Simulation summary

zinc-blende InP in F-43m, Bi on In's site, neutral; GGA-PBEsol (remark: from a small supercell, whose images affect the defect strongly); shortest Bi–P distance around Bi (×4): 2.74 Å; Bi–P stretching force constant for the 4 nearest P neighbors: 4.7 eV/Å²